DFT results

1. trigonal CdRhIO6 (P-31c): DFT (r2SCAN) CBM effective mass 0.56 m_0
2. monoclinic hafnium disulfide (P2_1/m): DFT (r2SCAN) CBM effective mass 0.44 m_0